First-principles data

r2SCANh gives monoclinic Ag2HgSiSe2S2 (C2) an average volume per atom of 24 A^3/atom.

r2SCAN predicts that Au6Cd8Al (R-3) has an average volume per atom of 21 A^3/atom.

r2SCAN gives orthorhombic Ba3Ag3In (Cmcm) an average volume per atom of 33 A^3/atom.

r2SCAN predicts that hexagonal Fe2Co3Ga (P-62m) has an average volume per atom of 12 A^3/atom.